Simulation summary

compound	symmetry	case	theory	remark	electron-wind coefficient K, the wind's effective charge times the resistivity (negative if pushed along the electron flow) (current along the jump) [μΩ cm]	electron-wind coefficient K, the wind's effective charge times the resistivity (negative if pushed along the electron flow) (current along c) [μΩ cm]	electron-wind coefficient K, the wind's effective charge times the resistivity (negative if pushed along the electron flow) (current across c) [μΩ cm]
Ru (elemental ruthenium)	P6_3/mmc, #194	Cr solute–vacancy exchange jump into a neighboring Ru site, 2.64 Å hop along (0.33, 0.67, 0.5) in fractional coordinates	r2SCAN + a wind-force scattering model	this method missed its lab check; the functionals differ widely; its sign is often wrong in transition metals	79	80	76